Computed values

Q: What does r2SCAN meta-GGA give for the (10-11) surface of Cu5Al2 (space group R-3m) (11.5 Å film) (remark: doubtful: a label or description may not fit the structure that was computed)?
A: The average DOS within approximately ±0.2 eV of the Fermi level is 0.312 states/eV per atom.